| formula | system | theory | remark | Si-29 contact hyperfine constant [MHz] | b(²⁹Si) (A∥ = a + 2b) [MHz] |
|---|---|---|---|---|---|
| diamond cubic Si | copper–zinc complex (Cu_i–Zn_Si), charge +1, spin 1, about C3v symmetry, nucleus: Si with 4 Si at 2.35 Å, 3.83 Å from the atom with the most spin, mean of 3 alike | PBEsol on HSE06 geometries | the ground state is unsure; probably depends on the cell's size; the isotropic part lacks core polarization | -4.78 | -1.92 |